Formula; Space group; Case; Method; Result
NbVB3; Cmcm; -; DFT-r2SCAN; bulk modulus B 292 GPa
Dy2YTaO7; Cmcm; -; DFT-HSE06; mean atomic volume 13.1 Å^3/atom
Ta5B6; Cmmm; -; r²SCAN+rVV10; magnetization M 0.00 μ_B/atom
Ba3TiO5; I4/mcm; (101) surface; DFT-r2SCAN; surface energy 0.65 J/m^2